Simulation summary

At the DFT (r2SCAN) level, a Ga atom (bonded to 4 O; 3.51 Å from the defect) at an O vacancy holding one H (charge -1; as H on metal; the missing O was bonded to 1 Ga and 2 Zn; nearest metals Ga at 1.8 Å, Zn at 2.1 Å, Zn at 2.6 Å, In at 2.9 Å and Ga at 3.1 Å) in low-density amorphous InGaZnO4 (5.53 g/cm³) (remark: not checked against measurements; a learned potential made the glass; the structure isn't a minimum in HSE06; it may ionize in a larger cell; metals trap two of the electrons, and in HSE06 such forms are almost never as stable as charge +1; includes a lasting rearrangement of the glass; without the cell's charged background, about 0.2 eV higher per unit of positive charge; with the core hole its sign may differ) shows an initial-state gallium 1s core-electron binding energy minus its mean value in the film without defects of 0.19 eV and a Ga 1s binding energy shift without final-state effects, relative to the same atom in the absence of the defect of -0.03 eV.